First-principles data

Sb on Si's site next to Te on Si's site in diamond cubic Si (Fd-3m) (charge 0, spin 1/2, about C3v symmetry, nucleus: Si with 4 Si at 2.36 Å, 4.48 Å from the atom with the most spin, mean of 3 alike) was studied in DD-PBE0 on HSE06 geometries (remark: the cell is far too small for this state; the isotropic part lacks core polarization), where its A_iso(²⁹Si) equals -15.7 MHz and its ²⁹Si anisotropic hyperfine parameter b (with A∥ = a + 2b) equals -0.12 MHz.